DFT results

the reaction AlH2F* → AlHF* + H* on Mo(110) by rev-vdW-DF2 (remark: this method puts whole depositions too far uphill) => reaction energy E_rxn, non-interacting separate adsorbates -0.12 eV